First-principles data

* clean Ru(0001), band of the Ru-C stretch of CH2 bonded to C and Ru (mixed with the skeletal bend at CH bonded to two C, Pt and Ru; one mode per cell) at the reacting site after the step Pt(MeCp)Me3 → C9H15Pt* + H* (Pt(MeCp)Me3 dissociates at a C-H bond of the ring's methyl), cell area 1.0 nm²: rev-vdW-DF2 (remark: the product may have lower forms) average length of the bonds undergoing the stretching vibration 2.176 Å
* B-substituted beta-Ga2O3 (C2/m, Ga-site fraction 1.67%, dopant concentration 6.3×10²⁰ cm⁻³), periodic supercell, dopant charge state q = 0, site next to 4 O, undoped r2SCAN cell parameters, site point group m, SOC not included: LAK on r2SCAN geometries (remark: the same calculation in HSE06 missed its lab check; another form is close in energy, and other methods may prefer it; other states lie between the host-like edges) calculated Eg(doped) − Eg(undoped), taken between host-like band edges 0.013 eV
* AuAl2 (Fm-3m), Mg on Al's site: r2SCAN QTAIM atomic charge q(Mg) 1.59 e, atomic magnetic moment of magnesium 0 Bohr magnetons, defect relaxation volume 4.6 Å^3, minimum Mg-Au distance 2.67 Å, minimum Mg-Al distance 3.02 Å
* monoclinic zirconium dioxide (P2_1/c), oxygen self-interstitial paired with zirconium-site hafnium, charge -2, atom: Zr with 8 O at 2.07 to 2.40 Å, 2.1 Å from the defect: HSE06 ΔSCF on r2SCAN geometries (remark: such values missed their lab check, which had only other elements) change in zirconium 3d binding energy from its perfect-crystal value -0.63 eV
* reaction MoO2(acac)2* → MoO(acac)2* + O* on Mo(110) precovered with 1.1 acac per nm², 1.75 nm² cell, acac: acetylacetonate: optB88-vdW//rev-vdW-DF2 (remark: the same calculation in rev-vdW-DF2 missed its lab check on clean surfaces' barriers; the saddle has no imaginary mode on a rigid slab; the search may have missed a lower arrangement of the layer; the clean surface's value is doubtful) ΔΔE_TS (covered − clean, each vs. gas phase) -0.07 eV
* wurtzite GaN (P63mc), interstitial Cl, charge +1: PBEsol on-site force constant of Cl along the softest direction 3.7 eV/Å², intermediate principal on-site spring constant k_mid of chlorine 15.5 eV/Å², on-site force constant of Cl along the stiffest direction 34.8 eV/Å²
* amorphous InGaZnO4 surface with 6.9 OH groups per nm², band of the Ga-F stretch of F bonded to Ga and W (mixed with the Zn-O stretch of OH bonded to two Zn; one mode per cell) at the reacting site before the step O-H* + O-WF5* → (O)2WF4* + HF (earlier: WF6 binds at O-H and loses F as HF), cell area 1.2 nm²: PBEsol (remark: such values missed their lab check in r2SCAN+rVV10; one small patch, and a learned potential made the glass; less sure, as it couples to atoms that were held) harm. freq. 448 cm^-1
* decomposition of surface-bound RhF6 to surface-bound RhF5 and F on Rh(111) with 9.9 coadsorbed H atoms per nm², surface cell area 1.01 nm²: RPBE//rev-vdW-DF2 transition-state energy relative to the adsorbed reactant 0.69 eV
* isolated Ni adatom at the A step of stepped Re(0001) (square microfacet): r2SCAN+rVV10 (remark: this method missed its lab check on metal adatoms) ΔE_ads at the bottom of the step, from the free atom (negative for exothermic adsorption) -5.316 eV
* splitting of surface-bound Mo(NH2)I4 into surface-bound Mo(NH2)I3 and one iodine adatom on the (001) face of beta-Mo2N terminated by molybdenum and nitrogen: harmonic transition-state theory on optB88-vdW//rev-vdW-DF2 (remark: the same calculation in rev-vdW-DF2 missed its lab check on barriers; close to its periodic image, so may depend on the cell's size; no saddle, as the path falls straight to the products) log10(kf/s⁻¹) at 200 °C 12.0, log10(kf/s⁻¹) at 300 °C 12.1, log10(kf/s⁻¹) at 400 °C 12.2
* the aqueous cleavage of the Si-N bond of Si(OH)3-NHSiH3 (a cluster model of silicon nitride) by H3PO4 with H3O⁺, 3 further explicit waters, etchant at 1 mol/L, its parts already together, associative path: ωB97M-V/SMD//B3LYP-D4 (remark: this method missed its lab check; ωB97M-V's Si-N barriers are far below those from measured etch rates) free energy of activation ΔG_act (25 °C, max. rise from reactants or any prior minimum) 40.2 kJ/mol, decadic logarithm of the Eyring–Polanyi rate per bond in s⁻¹ at 25 °C with the pre-formed etchant complex at 1 mol dm⁻³ 5.7
* Ir_i in amorphous MgAl2O4, charge state q = +3, electron chemical potential at midgap, average over the cells' most stable sites: r2SCAN (remark: not checked against measurements; a learned potential made the glass) E_sol (ref. bulk Ir) 6.16 eV, solution energy relative to a free iridium atom -0.94 eV
* outward diffusion of B at the Co/Si-terminated CoSi2(110) surface, 1.2 B atoms/nm², from its most stable site up to 2.15 Å deep to that on the surface: rev-vdW-DF2 (remark: not checked against measurements; a host atom moved far off its site) zero-point-exclusive overall barrier height 0.39 eV, zero-point vibrational energy (ZPVE) correction to the barrier height -0.01 eV, frequency factor at 300 °C 6.4e+12 s⁻¹
* copper (Fm-3m), bromine diffusing interstitially, path through substitutional Br formed by Cu kick-out, HBr/H2 atmosphere with 1 bar of each gas, ideal dilute behaviour assumed, compound formation excluded: r2SCAN + harmonic transition-state theory (remark: not checked against measurements; the small cell strains the interstitial, raising its energy; the small cell strains the saddle, raising its energy; one saddle of the network is mostly a move of host atoms, with an assumed prefactor; one hop wasn't confirmed by a DFT saddle, so a barrier may be higher) log₁₀ of the permeability Φ (atoms m⁻¹ s⁻¹) at 100 °C -68.8, log₁₀ of the permeability Φ (atoms m⁻¹ s⁻¹) at 400 °C -30.3, log₁₀ of the permeability Φ (atoms m⁻¹ s⁻¹) at 800 °C -12.3
* amorphous 1:1:4 indium-gallium-zinc oxide, O atom (bonded to 2 In and 2 Zn; 3.16 Å from the defect) at an O vacancy with one H 3.6 Å away (charge -1; as H on metal; the missing O was bonded to 2 In and 2 Zn; the metals nearest to the vacant site are In at 1.8 Å, In at 2.1 Å, Zn at 2.3 Å, Zn at 2.4 Å and In at 3.5 Å): r2SCAN (remark: such values missed their lab check; a learned potential made the glass; it may ionize in a larger cell; metals trap two of the electrons, and in HSE06 such forms are almost never as stable as charge +1) ¹⁷O quadrupolar coupling constant C_Q 2.67 MHz, quadrupole asymmetry parameter η 0.27
* hydroxylated anatase TiO2(001) surface (4.7 terminal OH/nm²), I atom (in I2Ti; bonded to Ti; accepting an H bond from O; one of 2 alike) of the adsorbed product of the step O-H* + O-TiI3* → (O)2TiI2* + HI (earlier: TiI4 binds at O-H and loses I as HI), θ = 0.78 nm⁻²: r2SCAN on r2SCAN+rVV10 geometries (remark: the real surface's full reconstruction is left out; the product may have lower forms) I Bader charge (ground state) -0.47 e, net Bader charge of the core-ionized iodine atom, core-hole charge included 0.16 e, adsorbate Bader electron gain in the core-hole state (overstates charge transfer) 0.26
* amorphous 1:2:1 indium-gallium-zinc oxide, O atom (bonded to 2 In and 2 Ga; 3.06 Å from the defect) at interstitial H (charge +1; as a hydroxyl; nearest metals Ga at 2.5 Å, Ga at 2.5 Å, Zn at 2.9 Å, In at 3.0 Å and In at 3.9 Å): LAK on r2SCAN geometries (remark: such values missed their lab check; a learned potential made the glass) ¹⁷O quadrupolar coupling constant C_Q -2.64 MHz
* amorphous In-Ga-Zn oxide (In:Ga:Zn = 5:1:3), Zn atom (bonded to 5 O; 3.36 Å from the defect) at an O vacancy holding one H (charge +1; as H on metal; the missing O was bonded to 1 In, 1 Ga and 1 Zn; nearest metals Ga at 1.7 Å, Zn at 1.8 Å, In at 2.3 Å, Zn at 3.4 Å and In at 3.5 Å): r2SCAN (remark: not checked against measurements; a learned potential made the glass; without the cell's charged background, about 0.2 eV higher per unit of positive charge; with the core hole its sign may differ) Zn 1s binding energy shift in the initial-state approximation, relative to the Zn mean in the pristine film -0.06 eV, initial-state Zn 1s core-level binding energy shift relative to the same atom in the defect-free structure -0.02 eV
* pristine RuAl(110), ordered monolayer of the alcohol C8H18O (R-OH → RO* + ½ H2, R = octyl), coverage 5.32 molecules nm⁻², 2 per surface cell: BEEF-vdW on rev-vdW-DF2 geometries (remark: not checked against measurements; r2SCAN+rVV10's magnetism here may be an artefact) monolayer formation energy per molecule from the uncoated substrate and the vapor (negative values favorable) -1.05 eV, substrate workfunction (WF) before SAM deposition 4.91 eV
* O_i near the SiO2/GaN interfaces (polar faces of GaN), 6.2 Å into the amorphous SiO2 from interface 1, the Ga face, (0001), of GaN against SiO2, bonded to 1 O + 1 Si at charge +1, bonded to 1 Ga + 1 Si at charge -2, Fermi level at the VBM of GaN, against O2 molecules: HSE06 (remark: one site in one model; its depth differs with its charge; not checked against measurements) formation energy for a defect charge of +1 1.71 eV, formation energy for a defect charge of -1 3.00 eV, formation energy for a defect charge of -2 5.63 eV
* oxygen vacancy with incorporated sulfur near the interface between amorphous SiO2 and the amorphous InGaZnO4 beneath it, within non-crystalline InGaZnO4, 6.4 Å from interface no. 1: HSE06 (remark: one site in one model; a metastable level; includes a wider rearrangement of the stack; an unsure charge correction; this method missed its lab check) +3/+2 CTL referenced to the VBM of amorphous InGaZnO4 1.00 eV
* α-cristobalite SiO2(101) slab bearing 4.9 single silanols (≡Si-OH) per square nanometer of surface, band of the C-C stretch of CH2 bonded to C and Si (mixed with the C-C stretch of CH3 bonded to C; one mode per cell) at the reacting site after the step O-H* + Si(nPr)(OMe)3 → O-Si(nPr)(OMe)2* + MeOH, cell area 1.6 nm²: rev-vdW-DF2 (remark: such values missed their lab check in r2SCAN+rVV10; the product may have lower forms) harm. freq. 870 cm^-1
* the reactant complex of the gas-phase protolysis Ti(NH2)3Br + NH3 → Ti(NH2)4 + HBr, singlet: ωB97X-D3(BJ) distance between the H and Br atoms that become bonded in the reaction 3.04 Å, MBO of the H–Br bond that forms in the reaction 0.00
* Cl loss from SiH2Cl2* to give SiH2Cl* and Cl* on the Si-terminated (112) facet of tetragonal-phase WSi2 already carrying 6.4 Br adatoms per nm², surface cell area 1.24 nm²: harmonic transition-state theory on optB88-vdW//rev-vdW-DF2 (remark: the same calculation in rev-vdW-DF2 missed its lab check on clean surfaces' barriers; the surface itself rearranges; an adsorbed state may be short-lived; the layer has a lower arrangement that the search missed) log10(kf/s⁻¹) at 200 °C -9.9, log10(kf/s⁻¹) at 300 °C -6.2, log10(kf/s⁻¹) at 400 °C -3.5
* added sulfur atom in amorphous WN, in one cell, at the highest saddle of the easiest endless path, with nearby atoms N 2.31, W 2.33, W 2.36, N 2.39, W 2.42, N 2.57, N 2.59, W 2.64, W 2.84 Å away, without zero-point energy: PBEsol on rescaled r2SCAN geometries (remark: not checked against measurements; an unconverged hop may be higher; for H in metallic glasses such barriers are mostly above the measured ones; a learned potential made the glass) permeation activation energy (per atom, referenced to gas-phase triplet S2) 2.95 eV, diffusion activation energy ED 4.24 eV
* P_In near the interface of pseudomorphic In0.5Ga0.5As on InP(001), distance into InP from interface 1: 1.0 Å, first coordination shell of 2 As and 2 P: HSE06 (remark: one site in one model; this method missed its lab check) isotropic P-31 HFC of the atom with the most spin, q = -1 908.1 MHz
* trifluoroacetylacetone (enol) adsorbed on bare monoclinic HfO2(-111), molecular adsorption, coverage 0.76 nm⁻²: rev-vdW-DF2//r2SCAN+rVV10 (remark: not checked against measurements; at best metastable, as a reacted form is lower in r2SCAN+rVV10) adsorption energy (negative if bound) -1.77 eV
* amorphous 10:1:1 indium-gallium-zinc oxide, O atom (neighbours Zn at 1.92 Å (which has 4 O), In at 2.05 Å (5 O), In at 2.15 Å (6 O); 3.11 Å from the defect) at an O vacancy holding two H (charge 0; as two H on metals; the missing O was bonded to 2 Ga and 1 Zn; nearest metals Ga at 1.6 Å, Ga at 2.1 Å, Zn at 2.1 Å, Ga at 3.2 Å and In at 3.5 Å): LAK on r2SCAN geometries (remark: such values missed their lab check; a learned potential made the glass; includes a lasting rearrangement of the glass; the sign means little, as η is near 1) ¹⁷O quadrupolar coupling constant C_Q -4.37 MHz, quadrupole asymmetry parameter η 0.89
* the aqueous cleavage of the Si-Si bond of SiF3-SiH(SiH3)2 (a cluster model of silicon) by OH⁻, 3 further explicit waters, etchant at 1 mol/L, associative path: ωB97M-V/SMD//B3LYP-D4 (remark: this method missed its lab check; in ωB97M-V/SMD it lies below a neighboring minimum, so is no barrier from that side) TS3 free energy referenced to the free reactants (H transfer, 25 °C) -35.4 kJ/mol, TS4 Gibbs energy ΔG referenced to the separate reactants at 25 °C (transfer of hydrogen) -24.2 kJ/mol
* second intermediate in the aqueous cleavage of the Si-Si bond of Si(OH)F-Si on an edge of a ten-atom cage cut from silicon and capped with H, as on a (100) face (a cluster model of silicon) by OH⁻ with N(CH3)4⁺, 3 further explicit waters, etchant at 1 mol/L, its parts already together, associative path; at this point: with the bond broken and a new group on the center: B3LYP-D4/C-PCM distance between the central Si and the leaving Si 4.299 Å
* amorphous Ga2O3 (a-Ga2O3), Ga atom (bonded to 4 O at 1.81 to 1.92 Å) (the lower in coupling of 2 such), quenched sample no. 8, free of defects: HSE06 on r2SCAN geometries (remark: such values missed their lab check; a learned potential made the glass; the sign means little, as η is near 1) ⁷¹Ga quadrupole coupling C_Q (eQV_zz/h) -18.6 MHz
* copper dialuminide (I4/mcm), C16-type, sheared along [001] on the (110) plane, remaining stresses relaxed to zero: r2SCAN (remark: the structure may change to another form before the highest stress; past the first instability in r2SCAN) true (Cauchy) shear stress when sheared by 38.5% 8.51 GPa